Calculated properties

Q: What does DFT-PBEsol give for RhCd₃Cu₄ (I4/mmm) (remark: doubtful)?
A: The average Cd-site bond length (12 nearest neighbors) is 2.757 angstrom.

Q: What does DFT (r2SCAN) give for CdHfNbC (P2/m)?
A: The average Cd-site bond length (12 nearest neighbors) is 3.158 angstrom.

Task: estimate the DFT (r2SCAN) result for MnAu₃Cd (P2₁/m).
Answer: average Cd-site bond length (12 nearest neighbors) 2.935 angstrom